Computed values

Mn3O2F4 in P4_2/mnm, no. 136
functional: r2SCAN+U
bulk modulus: 104 GPa

Li2Mg2Cu in R-3m
functional: r²SCAN
bulk modulus: 38 GPa

La2AgIn8 in P4/mmm, no. 123
functional: r²SCAN
bulk modulus: 56 GPa

Pd4PbAs3 in Imm2, no. 44
functional: r²SCAN
bulk modulus: 118 GPa

BaTh(PO4)2 in C2/c
functional: r²SCAN
bulk modulus: 75 GPa

BaSn2S5 in Pccn, no. 56
functional: r²SCAN
bulk modulus: 35 GPa

V15AuC8 in Cm, no. 8
functional: r²SCAN
bulk modulus: 222 GPa

La4RuSi5O18 in P1, no. 1
functional: r²SCAN
bulk modulus: 79 GPa

HgCd2 in I4/mmm, no. 139
functional: r2SCAN+rVV10
bulk modulus: 56 GPa

Au2CdIn in Pm, no. 6
functional: r²SCAN
bulk modulus: 79 GPa

Sr2Ti6O11N2 in C2/m, no. 12
functional: r²SCAN
bulk modulus: 146 GPa

Cs2Zn3S4 in Ibam, no. 72
functional: r²SCAN
bulk modulus: 33 GPa

NbMoB in Cmcm
functional: GGA-PBEsol
bulk modulus: 276 GPa

BaRh2B2 in I4/mmm, no. 139
functional: r²SCAN
bulk modulus: 98 GPa

LaRu3B2 in P6/mmm, no. 191
functional: LDA
bulk modulus: 242 GPa

Ba3ZrTi2O9 in P6_3/mmc, no. 194
functional: r²SCAN
bulk modulus: 150 GPa